{"compound": "an N dangling bond (backed by two Si) near the interface of Si3N4 on Si(001)", "system": "0.1 Å into the Si from interface 2, total charge 0, reaction: N• + H2 → N-H + H", "method": "HSE06", "remark": "one path at one site in one model; the released atom ends up bonded, not free; not checked against measurements", "forward barrier [eV]": 0.08}
{"compound": "LaMgCu2", "space_group": "P63/mmc", "system": "r2SCAN structure", "method": "PBEsol + Boltzmann transport with a constant relaxation time", "remark": "the same calculation in r2SCAN missed its lab check on Hall coefficients for a constant mean free path; so anisotropic that a polycrystal's value can lie far from the mean", "ordinary weak-field Hall coefficient at 295 K (negative if electron-like) (field along a) [×10⁻¹⁰ m³/C]": 2.07, "ordinary weak-field Hall coefficient at 295 K (negative if electron-like) (field along c) [×10⁻¹⁰ m³/C]": 1.26, "ordinary weak-field Hall coefficient at 295 K (negative if electron-like) (averaged over directions) [×10⁻¹⁰ m³/C]": 1.80}
{"compound": "six-coordinated surface site of GaF₃(01-12)", "system": "reaction Ga(CH3)3* → Ga vacancy + Ga(CH3)3(g) at a top Ga atom (originally bonded to 6 F), 2.01 nm² cell", "method": "ωB97M-V//r2SCAN+rVV10", "remark": "not checked against measurements; a state may be metastable", "desorption energy of the etch product [eV]": 2.84}
{"compound": "wurtzite-type AlN with calcium substituted on 8.33% and zirconium on 8.33% of the cation sites", "system": "stress-free, one quasi-random Al40Ca4Zr4N48 cell", "method": "r2SCAN+rVV10", "static permittivity perpendicular to c (at fixed strain)": 9.01, "static permittivity along c (at fixed strain)": 11.29}
{"compound": "aqueous cleavage of the As-O bond of As(OH)2-OAs(OH)2 (a cluster model of the native oxide of a III-V compound of As) by HF with H3O⁺", "system": "3 further explicit waters, etchant at 1 mol/L, its parts already together, direct path with no adduct", "method": "r2SCAN-D4/SMD//B3LYP-D4", "remark": "this method missed its lab check", "Gibbs energy barrier at 25 °C (largest rise from the reactants or any minimum reached first) [kJ/mol]": 50.3, "log10 of the Eyring rate per bond in s⁻¹ (25 °C, 1 mol/L of preassociated etchant)": 4.0}
{"compound": "alpha-Al2O3", "space_group": "R-3c", "system": "interstitial C, charge +4, no free-carrier scattering, 1e20 defects/cm³, averaged over directions", "method": "PBEsol (partly with r2SCAN force constants) + T-matrix and Boltzmann transport", "remark": "the same calculation in r2SCAN missed its lab check on dopants that give free carriers; the defect's scattering is probably a little low", "reduction of the lattice thermal conductivity at 300 K [%]": 25, "added thermal resistivity at 300 K [m K/kW]": 9.1}
{"compound": "amorphous In-Ga-Zn oxide (In:Ga:Zn = 5:1:6)", "system": "O atom (neighbours Ga at 1.97 Å (which has 5 O), Zn at 2.06 Å (5 O), In at 2.11 Å (5 O), In at 2.24 Å (6 O); 2.59 Å from the defect) at an O vacancy (charge 0; the missing O was bonded to 3 In and 1 Zn; nearest metals In at 1.5 Å, Zn at 1.8 Å, In at 2.3 Å, In at 2.9 Å and Zn at 3.3 Å)", "method": "LAK with a full core hole on r2SCAN geometries", "remark": "such values missed their lab check; a learned potential made the glass", "shift of the onset of the O K-edge absorption (relative to the same atom without the defect) [eV]": -0.50, "shift of the centroid of the O K-edge absorption (relative to the same atom without the defect) [eV]": -0.16}
{"compound": "amorphous gallium zinc oxide with an atomic Ga:Zn ratio of 1:2", "system": "O atom (bonded to 1 Ga and 2 Zn; to 1 Ga and 3 Zn without the defect; 3.98 Å from the defect) at interstitial H (charge +1; as a hydroxyl; nearest metals Zn at 2.5 Å, Zn at 2.7 Å, Zn at 2.8 Å, Ga at 2.8 Å and Ga at 3.1 Å)", "method": "LAK on r2SCAN geometries", "remark": "such values missed their lab check; a learned potential made the glass; includes a lasting rearrangement of the glass", "quadrupole coupling C_Q of ¹⁷O [MHz]": -3.29}
{"compound": "amorphous InGaZnO₄ with a low mass density of 5.24 g cm⁻³", "system": "Zn atom (neighbours O at 1.93, 1.93, 1.95 and 2.17 Å; nearest metal Ga at 2.85 Å; 2.53 Å from the defect) at interstitial H (charge +1; as a hydroxyl; nearest metals Ga at 2.5 Å, Zn at 2.5 Å, Zn at 2.9 Å, In at 3.1 Å and In at 3.4 Å)", "method": "LAK on r2SCAN geometries", "remark": "such values missed their lab check; a learned potential made the glass", "quadrupole coupling C_Q of ⁶⁷Zn [MHz]": 26.4, "field-gradient asymmetry η": 0.15}
{"compound": "HfO2", "space_group": "Pca21", "system": "Ta on Hf's site, in its lowest form at each charge", "method": "HSE06", "remark": "not checked against measurements", "transition level above valence band (0/-1) [eV]": 5.16, "pressure coefficient of the transition level's height above the valence band (0/-1) [meV/GPa]": 20, "pressure coefficient of the transition level's depth below the conduction band (0/-1) [meV/GPa]": -12}
{"compound": "gas-phase ion-pair formation e⁻ + InMe(O2CH) → In(O2CH)⁺ + CH3⁻ + e⁻", "method": "B2GP-PLYP-D3(BJ)//ωB97X-D3(BJ)", "remark": "not checked against measurements", "thermochemical threshold energy at 0 K [eV]": 9.81}
{"compound": "the sublimation 1/2 Cu2(iPr-guan)2(s) → CuC9H20N3(g)", "system": "molecular crystal, space group C2221, 2 formula units per primitive cell", "method": "rev-vdW-DF2", "remark": "this method missed its lab check on differences between like compounds", "change in zero-point energy on sublimation [kJ/mol]": -6.5}
{"compound": "OH-terminated amorphous SiO₂ (4.1 OH nm⁻²)", "system": "reaction O-H* + RuO4 → O-RuO3(OH)* at a full inhibitor layer of (dimethylamino)trimethylsilane (bound by SiMe3(NMe2) + H* → SiC3H9* + C2H7N; 2.8 per nm²), less one molecule per cell,, 1.45 nm² cell, gas at 10 Pa", "method": "transition-state theory on optB88-vdW//r2SCAN+rVV10", "remark": "not checked against measurements; one patch of a glass that a learned potential made; the product can fall back, so it assumes a further step that takes 1 s; the slab has a lower form; with estimated vibrations", "log10 of the net rate per site in s⁻¹, ignoring competing reactions (150 °C)": -20.2, "log10 of the net rate per site in s⁻¹, ignoring competing reactions (250 °C)": -18.7, "log10 of the net rate per site in s⁻¹, ignoring competing reactions (350 °C)": -17.6}
{"compound": "wurtzite GaN with Ca on 8.33% of the cation sites and Ge on 8.33% of the cation sites", "system": "stress-free, one quasi-random Ga40Ca4Ge4N48 cell, single domain", "method": "r2SCAN", "remark": "not checked against measurements", "elastic constant C11 [GPa]": 314, "elastic constant C12 [GPa]": 122, "elastic constant C13 [GPa]": 99, "elastic constant C33 [GPa]": 332, "elastic constant C44 [GPa]": 83}
{"compound": "aqueous-phase reaction Si(SiH₃)(OH)₂-SiH₃ + HF in the presence of HCl (Si–Si cleavage, Si cluster model)", "system": "3 further explicit waters, etchant at 1 mol/L, its parts already together, associative path", "method": "ωB97M-V/C-PCM//B3LYP-D4", "remark": "this method missed its lab check", "Gibbs energy barrier at 25 °C (largest rise from the reactants or any minimum reached first) [kJ/mol]": 102.1, "log10 of the Eyring rate per bond in s⁻¹ (25 °C, 1 mol/L of preassociated etchant)": -5.1}
{"compound": "rubidium–lanthanum neutral-atom pair in isolation", "system": "lowest electronic state found, spin-unrestricted", "method": "scalar-relativistic r2SCAN", "expectation value of S² (0.8 Å apart)": 0.00, "expectation value of S² (0.9 Å apart)": 0.00, "expectation value of S² (1 Å apart)": 2.01, "expectation value of S² (1.1 Å apart)": 2.02, "expectation value of S² (1.2 Å apart)": 6.01, "expectation value of S² (1.3 Å apart)": 6.24}
{"compound": "Hf₀.₅Zr₀.₅O₂:Al,Ga (antipolar Pbca, Al = 6.25% of cations, Ga = 6.25% of cations, compensating V_O = 3.12% of O sites)", "system": "stress-free, one quasi-random Hf14Zr14Al2Ga2O62 cell", "method": "HSE06 on r2SCAN+rVV10 geometries", "remark": "not checked against measurements", "calculated band gap (counting any defect levels) [eV]": 5.45}
{"compound": "β-Si3N4(0001) with 6.0 NH2 and 6.0 NH per nm²", "system": "reacted butanal (turned into C4H10NO (with NH2 from the slab, on Si)), coverage 0.67 per nm²", "method": "r2SCAN on r2SCAN+rVV10 geometries", "remark": "other products may be lower", "shift of the vacuum level by the adsorbate (relative to the adsorbate-free surface) [eV]": -0.14}
{"compound": "bare molybdenum(110)", "system": "inhibitor layer of CF3C2H4SH (bound by CF3C2H4SH → C3H4SF3* + ½ H2), 1.54 nm² cell", "method": "RPBE//r2SCAN+rVV10", "remark": "r2SCAN+rVV10 missed its lab check on layers' densities and losses; its electronic state is in doubt", "reaction energy per added molecule (from 3.9 to 4.6 per nm²) [eV]": -0.81, "reaction energy per added molecule (from 4.6 to 5.2 per nm²) [eV]": 0.36, "reaction energy per added molecule (from 5.2 to 5.9 per nm²) [eV]": 0.75, "reaction energy per added molecule (from 5.9 to 6.5 per nm²) [eV]": 5.45}
{"compound": "one fluorine atom introduced into the amorphous Ti₃₇Al₂₇C₃₆ structure", "system": "in one cell, at the highest saddle of the easiest endless path, with nearby atoms Al 1.80, Al 1.81, Al 2.67 Å away, without zero-point energy", "method": "r2SCAN", "remark": "not checked against measurements; for H in metallic glasses such barriers are mostly above the measured ones; a learned potential made the glass", "activation energy of permeation (per atom, from F2 gas) [eV]": -2.34, "activation energy of diffusion [eV]": 2.04}
{"compound": "AlHCl* → AlH* + Cl* on the Al-terminated RuAl(100) surface", "method": "rev-vdW-DF2", "remark": "this method puts whole depositions too far uphill", "reaction energy (each species adsorbed separately) [eV]": 0.17}
{"compound": "4-monolayer MoSe₂ film in the AbA/BcB/CaC/AbA configuration", "system": "sites lettered from the bottom, anions in capitals, in an applied vertical field D/ε0, positive upward, atoms held fixed, steps are vacuum above minus below, without the applied field's own drop", "method": "HSE06 on r2SCAN+rVV10 geometries", "remark": "not checked against measurements", "electrostatic potential step at -2 V/nm [mV]": -4573.8, "electrostatic potential step at 0 V/nm [mV]": -143.0, "electrostatic potential step at 2 V/nm [mV]": 4287.2}
{"compound": "zinc-blende GeSi", "space_group": "F-43m, no. 216", "system": "Mn incorporated on the Si sublattice (Mn_Si), ordered model, neutral, 3 unpaired electrons, 1e20 defects/cm³, 300 K, relaxation-time approximation", "method": "r2SCAN + T-matrix and Boltzmann transport", "remark": "this method missed its lab check; leaves out scattering by the defect's spin or reorientation; rough, as its electronic state depends on the k-points; the real, disordered material conducts heat much less well; sensitive to a small gap between the defect's levels", "phonon frequency (below which 50% of the heat is carried) [THz]": 1.9, "phonon mean free path (below which 50% of the heat is carried) [nm]": 99}
{"compound": "gaseous CuCp(thf)", "system": "name: (cyclopentadienyl)(tetrahydrofuran)copper", "method": "r2SCAN-D4//ωB97X-D3(BJ)", "remark": "not checked against measurements; the ion is at best metastable; a dipole-bound anion wouldn't show in this basis", "adiabatic electron affinity (the anion is in loosely held pieces) [eV]": 0.06}
{"compound": "bulk Cu", "space_group": "Fm-3m", "system": "etch reaction Cu(s) + 2 HCl(g) + NH3(g) → CuCl2(NH3)(g) + H2(g)", "method": "r2SCAN+rVV10", "overall reaction energy per atom removed [eV]": 0.16}
{"compound": "O-deficient, Y-doped monoclinic ZrO₂ (P21/c), 6.25% of cation sites holding Y and 1.56% of O sites empty for charge neutrality", "system": "clamped to the polar phase's (001) plane at -2% biaxial strain, in its own lowest orientation, one quasi-random Zr30Y2O63 cell", "method": "r2SCAN+rVV10", "remark": "not checked against measurements", "shortest edge of the pseudocubic cell [Å]": 4.975, "middle edge of the pseudocubic cell [Å]": 5.175, "longest edge of the pseudocubic cell [Å]": 5.396}
{"compound": "amorphous sp²-bonded BN", "system": "reaction B-N + NH3 → B-NH2 + H-N of one molecule with one B-N bond, at one 1.46 Å bond picked as typical, with the attacked B bonded to 3 N, and the leaving N to 3 B at angles of 106° and 128° to the bond", "method": "rev-vdW-DF2 on r2SCAN+rVV10 geometries", "remark": "the same calculation in r2SCAN+rVV10 missed its lab check on reaction energies; the glass is a bond-switching model; other bonds change too", "reaction energy (from the free gas and the empty glass, negative if favourable) [eV]": 0.05}
{"compound": "cubic Si", "space_group": "Fd-3m, no. 227", "system": "N on an interstitial site at the Shockley partial with a 90° angle between Burgers vector and dislocation line, Burgers vector 1/6⟨112⟩, line along ⟨110⟩, glide plane (111), core structure: glide set, with the single-period reconstruction, one defect per 15.4 Å of line", "method": "r2SCAN", "remark": "this method missed its lab check", "binding energy to the dislocation (positive if they attract, charge 0) [eV]": 2.25, "binding energy to the dislocation (positive if they attract, charge +1) [eV]": 2.00, "binding energy to the dislocation (positive if they attract, charge -1) [eV]": 2.39}
{"compound": "hexagonal Ni₂CaSi", "space_group": "P6₃/mmc, no. 194", "method": "r2SCAN + spin-orbit coupling", "remark": "not checked against measurements", "ballistic conductance per area (across the (0001) plane) [×10¹⁵ S/m²]": 0.319, "ballistic conductance per area (across the (10-10) plane) [×10¹⁵ S/m²]": 0.894, "ballistic conductance per area (across the (11-20) plane) [×10¹⁵ S/m²]": 0.883, "ballistic conductance per area (across the (10-11) plane) [×10¹⁵ S/m²]": 0.852, "ballistic conductance per area (mean over all planes) [×10¹⁵ S/m²]": 0.737}
{"compound": "gas-phase RuF₃⁺ production via e⁻ + RuF₃(NH₂) → RuF₃⁺ + NH₂ + 2e⁻", "method": "B2GP-PLYP-D3(BJ)//ωB97X-D3(BJ)", "remark": "not checked against measurements; a ground state's spin is unsure", "thermochemical threshold energy at 0 K [eV]": 12.99}
{"compound": "wurtzite Al₀.₆₇Sc₀.₃₃N with 12.5% B on the cation sublattice", "system": "stress-free, one quasi-random Al26Sc16B6N48 cell", "method": "r2SCAN", "remark": "the same calculation in r2SCAN+rVV10 missed its lab check", "electromechanical coupling kt² [%]": 15.4}
{"compound": "the aqueous reaction H2O + Si(OH)3(GeH3) → Si(OH)4 + GeH4", "system": "undissociated molecules at 1 mol/L in pure water, no explicit solvent", "method": "ωB97M-V/C-PCM//B3LYP-D4", "remark": "checked against only a few measurements", "Gibbs energy of reaction at 25 °C [kJ/mol]": -115.7}